DFT results

Formula; Space group; Case; Functional; Remark; Result; measured
CsSmMgCl6; P312; -; hybrid DFT (HSE06); 4f levels left out; computed least direct gap 6.53 eV; -
RbNaLaBr5; C2/c; -; r2SCAN+rVV10 shifted to the HSE06 gap; -; "refractive index at 589 nm (at 5° from c) 1.70; refractive index at 589 nm (nearly perpendicular to the bc plane) 1.73; refractive index at 589 nm (along b) 1.73"; -
La2Pd3AlGe4; P-4m2; -; DFT (r2SCAN); -; volume 19.6 Å³/atom; -
ZnTiSb(PO4)3; R3c; -; hybrid DFT (HSE06); -; "computed least direct gap 2.38 eV; computed band gap with spin-orbit coupling 2.36 eV; computed least direct gap with spin-orbit coupling 2.38 eV"; -
CsFeF4; Pmma; -; r2SCAN+U; -; "electron density of states mass 31 m_e; effective density of conduction states at 300 K 4.3e+21 per cm³; distance to the next conduction band of its spin 0.00 eV; hole mass 5.4 m_e; hole density of states mass 11 m_e; effective density of valence states at 300 K 8.7e+20 per cm³"; -
Sr2Mn3Bi2O2; I4/mmm; -; hybrid DFT (HSE06); -; computed band gap 0.22 eV; -
NaCeNiSe3; P21/m; -; r2SCAN+rVV10; -; "nearest neighbours (Ni–Se) 2.38 Å; nearest neighbours (Ce–Se) 2.88 Å; nearest neighbours (Na–Se) 3.00 Å"; -
Cs4Ca3InBr12; Im-3m; -; r2SCAN+rVV10; -; net magnetic moment 0.00 μB/atom; -
Rb3BaNi2F9; P-3m1; -; r2SCAN+U; -; "nearest neighbours (Ni–F) 1.98 Å; nearest neighbours (Ba–F) 2.53 Å; nearest neighbours (Rb–F) 2.82 Å"; -
CaLa2VO6; P2_1/c; -; r2SCAN+U; -; magnetisation 0.087 T; -
Mg2IrGe; P6_3/mmc; -; DFT (r2SCAN); -; "absorption of a small sphere in water (400 to 700 nm) 18 μm²/μm³; absorption of a small sphere in water (700 to 1350 nm) 4.6 μm²/μm³"; -
Y3Al2Ge4; P-1; -; DFT (r2SCAN); -; "electrons per atom (filled shells, Y 4d) 2.2; band centre from the Fermi level (filled shells, Y 4d) -2.64 eV; electrons per atom (filled shells, Al 3p) 2.0; band centre from the Fermi level (filled shells, Al 3p) -4.73 eV; electrons per atom (filled shells, Ge 4s) 1.3; band centre from the Fermi level (filled shells, Ge 4s) -9.22 eV"; -
Rb2S3; Cmc2_1; -; hybrid DFT (HSE06); -; computed band gap 2.39 eV; -
filled skutterudite YRu4P12; -; -; DFT (r2SCAN); -; "states at the Fermi level per eV per atom of its element (Y 4d) 0.073; states at the Fermi level per eV per atom of its element (Ru 4d) 0.21; states at the Fermi level per eV per atom of its element (P 3p) 0.23"; -
ZrCoGe; Pnma; -; DFT (r2SCAN); -; "nearest neighbours (Co–Ge) 2.40 Å; nearest neighbours (Zr–Co) 2.75 Å"; -
Sm2Sn2O7; Fd-3m; 119Sn Mössbauer spectrum; DFT (r2SCAN); -; "isomer shift against CaSnO3 or SnO2 (Sn) 0.12 mm/s; quadrupole splitting (Sn) -0.66 mm/s; field gradient Vzz (Sn) 7.92 ×10²¹ V/m²; field gradient's asymmetry (Sn) 0.00"; -
AgInAlSe4; I-4; -; r2SCAN+rVV10; -; hydrostatic bulk modulus 30.7 GPa; -
Mg2Ir3Ge; R-3m; -; DFT (r2SCAN); -; "quadrupole coupling size (Ge) 51.2 MHz; highest NQR line (Ge) 8.53 MHz"; -
CsHg3F9; P6/mmm; -; DFT (r2SCAN); -; "width of hyperbolic range 0.51 eV; mean interband ε2 from 800 to 2500 nm 2.3"; -
Mo2FeB2; Immm; -; DFT (r2SCAN); -; "shear modulus 186 GPa; Young's modulus 458 GPa; Poisson ratio 0.23; density 8.64 g/cm³; hydrostatic bulk modulus 285 GPa; universal anisotropy index 0.23"; Mo2FeB2 (P4/mbm): density 8.441 g/cm³
CaLa4Si3O13; P6_3; -; r2SCAN shifted to the HSE06 gap; -; "refractive index at 589 nm (across c) 1.85; refractive index at 589 nm (along c) 1.84"; CaLa4Si3O13 (P63/m): refractive index 1.857 (single crystal, in the basal plane, Nd-doped laser crystal), refractive index 1.823 (single crystal, along c, Nd-doped laser crystal)
BaPtGe; P2_13; -; DFT (r2SCAN); metallic, and in good metals electrons carry most of the heat; "electronic thermal conductivity by Wiedemann Franz at 300 K 20 W/(m K); bulk over shear modulus 2.95; longitudinal sound speed 3.52 km/s; transverse sound speed 1.70 km/s; mean sound speed 1.91 km/s; Debye temperature 192 K; minimum lattice thermal conductivity 0.44 W/(m K)"; -
Ca3Pd4Si2; C2/m; -; DFT (r2SCAN); -; "interband ε2 (3 eV) 6.1; interband ε2 (5 eV) 5.2"; -
Ta5S8; P63/mmc; -; DFT (r2SCAN); -; "mean Bader charge (Ta) 1.67 e; mean Bader charge (S) -1.04 e"; -